{"compound": "(0001) surface of AlN, three quarters of its topmost aluminum atoms capped by NH2 and the remainder by NH3, following adsorption of 1.0 HF per square nanometer", "system": "surface unit cell of 1.00 nm²", "method": "r2SCAN+rVV10", "remark": "from a provisional projection; the polar slab has an unscreened field", "mean ICOHP per F-Al bond, added F with 1 Al neighbors [eV]": -6.98, "ICOBI-derived mean bond order of F–Al bonds formed by added F having 1 Al in the first coordination shell": 0.52}
{"compound": "hydroxyl-terminated alpha-Al2O3 (0001) (15.3 bridging OH per nm²) at a HF coverage of 0.7 per nm²", "system": "surface unit cell of 1.37 nm²", "method": "r2SCAN+rVV10", "remark": "a rebuilt layer, which a real surface needn't reach; from a provisional projection", "mean ICOHP per F-Al bond, added F with 2 Al neighbors [eV]": -4.88, "ICOBI-derived mean bond order of F–Al bonds formed by added F having 2 Al in the first coordination shell": 0.34}